DFT results

| Crystal | Symmetry | Method | Calculated bandgap energy [eV] |
|---|---|---|---|
| Cs2Pd3P2 | P-3m1, #164 | hybrid DFT (HSE06) | 0.00 |
| In3I2Br | Cmcm, #63 | hybrid DFT (HSE06) | 1.34 |
| UB2O6 | C2/c, #15 | hybrid DFT (HSE06) | 4.77 |
| TiNbSe4 | Cm, #8 | r²SCAN+rVV10 | 0.00 |
| CdAl2Te4 | P-42m, #111 | HSE06+D3 | 2.28 |
| LiHf2Os3Si3 | Amm2, #38 | DFT-PBEsol | 0.00 |
| BaInSiH | P3m1 | hybrid DFT (HSE06) | 1.00 |
| Y3CNF2 | P2/m, #10 | DFT (r2SCAN) | 0.36 |